Task: estimate the transition-state theory with Eckart tunneling on ωB97M-V//ωB97X-D3(BJ) result for the gas-phase silylation Sc(Me-amd)Cp2 + SiH4 → Sc(SiH3)Cp2 + HMe-amd (HMe-amd: N,N'-dimethylacetamidine, Me-amd: N,N'-dimethylacetamidinate) (remark: not checked against measurements).
Answer: log10 of the ratio of reaction rate to collision rate at 100 °C in the high-pressure limit -23.5, log10 of the ratio of reaction rate to collision rate at 200 °C in the high-pressure limit -19.5, log10 of the ratio of reaction rate to collision rate at 300 °C in the high-pressure limit -16.9 and log10 of the ratio of reaction rate to collision rate at 400 °C in the high-pressure limit -15.1

Q: What does transition-state theory with Eckart tunneling on ωB97M-V//ωB97X-D3(BJ) give for the vapor-phase conversion of RhF₆ to Rh(CH₃C(O)O)F₅ by protonolysis with CH₃C(O)OH (byproduct HF) (remark: this method missed its lab check on rates; overstated, as the saddle lies below the reactants)?
A: The log10 of the ratio of reaction rate to collision rate at 100 °C in the high-pressure limit is 0.0, the log10 of the ratio of reaction rate to collision rate at 200 °C in the high-pressure limit is -0.2, the log10 of the ratio of reaction rate to collision rate at 300 °C in the high-pressure limit is -0.5 and the log10 of the ratio of reaction rate to collision rate at 400 °C in the high-pressure limit is -0.8.

Task: estimate the transition-state theory with Eckart tunneling on ωB97M-V//ωB97X-D3(BJ) result for the gas-phase ligand exchange Ru(CH₂CHCH₂)₂(cod) + SiH₂Cl₂ → Ru(CH₂CHCH₂)(cod)Cl + SiH₂ClCH₂CHCH₂ (cod: 1,5-cyclooctadiene) (remark: not checked against measurements; part of the path wasn't followed, so the barrier may be higher).
Answer: log10 of the ratio of reaction rate to collision rate at 100 °C in the high-pressure limit -25.0, log10 of the ratio of reaction rate to collision rate at 200 °C in the high-pressure limit -20.9, log10 of the ratio of reaction rate to collision rate at 300 °C in the high-pressure limit -18.3 and log10 of the ratio of reaction rate to collision rate at 400 °C in the high-pressure limit -16.4

Task: estimate the transition-state theory with Eckart tunneling on ωB97M-V//ωB97X-D3(BJ) result for W(CH₃)₆ + HBr → W(CH₃)₅Br + CH₄ (gas-phase protonolysis) (remark: this method missed its lab check on rates).
Answer: log10 of the ratio of reaction rate to collision rate at 100 °C in the high-pressure limit -9.8, log10 of the ratio of reaction rate to collision rate at 200 °C in the high-pressure limit -8.8, log10 of the ratio of reaction rate to collision rate at 300 °C in the high-pressure limit -8.1 and log10 of the ratio of reaction rate to collision rate at 400 °C in the high-pressure limit -7.6

Task: estimate the transition-state theory with Eckart tunneling on ωB97M-V//ωB97X-D3(BJ) result for Mo(CH₂CHCH₂)₄ + HI → Mo(CH₂CHCH₂)₃I + CH₃CHCH₂ (gas-phase protonolysis) (remark: this method missed its lab check on rates).
Answer: log10 of the ratio of reaction rate to collision rate at 100 °C in the high-pressure limit -12.4, log10 of the ratio of reaction rate to collision rate at 200 °C in the high-pressure limit -10.6, log10 of the ratio of reaction rate to collision rate at 300 °C in the high-pressure limit -9.3 and log10 of the ratio of reaction rate to collision rate at 400 °C in the high-pressure limit -8.5

Q: What does transition-state theory with Eckart tunneling on ωB97M-V//ωB97X-D3(BJ) give for the homogeneous gas-phase reaction of the Ti(CH₃CH(CH₃)O)4 precursor with Si₂H₆ (silylated product Ti(CH₃CH(CH₃)O)3(SiH₃), byproduct SiH₃OCH(CH₃)₂) (remark: not checked against measurements)?
A: The log10 of the ratio of reaction rate to collision rate at 100 °C in the high-pressure limit is -20.5, the log10 of the ratio of reaction rate to collision rate at 200 °C in the high-pressure limit is -17.6, the log10 of the ratio of reaction rate to collision rate at 300 °C in the high-pressure limit is -15.6 and the log10 of the ratio of reaction rate to collision rate at 400 °C in the high-pressure limit is -14.3.

Task: estimate the transition-state theory with Eckart tunneling on ωB97M-V//ωB97X-D3(BJ) result for the gas-phase oxidative addition NbCp(CO)3 + SiH2Cl2 → NbH(SiHCl2)Cp(CO)3 (remark: this method missed its lab check on rates; in ωB97M-V at 300 °C it's limited by collisions, so only an upper bound; overstated, as the saddle lies below the reactants; may be far slower at low pressure).
Answer: log10 of the ratio of reaction rate to collision rate at 100 °C in the high-pressure limit 0.0, log10 of the ratio of reaction rate to collision rate at 200 °C in the high-pressure limit 0.0, log10 of the ratio of reaction rate to collision rate at 300 °C in the high-pressure limit 0.0 and log10 of the ratio of reaction rate to collision rate at 400 °C in the high-pressure limit 0.0

Task: estimate the transition-state theory with Eckart tunneling on ωB97M-V//ωB97X-D3(BJ) result for NbF₂I₃ + HI → NbFI₄ + HF (gas-phase protonolysis) (remark: this method missed its lab check on rates).
Answer: log10 of the ratio of reaction rate to collision rate at 100 °C in the high-pressure limit -13.0, log10 of the ratio of reaction rate to collision rate at 200 °C in the high-pressure limit -11.1, log10 of the ratio of reaction rate to collision rate at 300 °C in the high-pressure limit -9.9 and log10 of the ratio of reaction rate to collision rate at 400 °C in the high-pressure limit -9.0